Simulation summary

formula & method & remark & site-exchange rate per path with a top-layer atom, 25 °C [s⁻¹] & site-exchange rate per path with a top-layer atom, 100 °C [s⁻¹] & site-exchange rate per path with a top-layer atom, 250 °C [s⁻¹] & site-exchange rate per path with a top-layer atom, 400 °C [s⁻¹] \\
\hline
isolated Ru adatom on Cu(100) whose top layer contains Al at a fraction of 1/4 & transition-state theory on RPBE with r²SCAN+rVV10's prefactor & not checked against measurements; a lower route may have been missed; the added element's arrangement is assumed; the prefactor is assumed, and may be tenfold off & 15 & 2800 & 1.1e+06 & 3.1e+07 \\
isolated Al adatom on Mo(100) & transition-state theory on PBEsol & the same calculation in r2SCAN+rVV10 missed its lab check on barriers; the prefactor is assumed, and may be tenfold off & 1.3e-12 & 1.2e-07 & 0.055 & 75 \\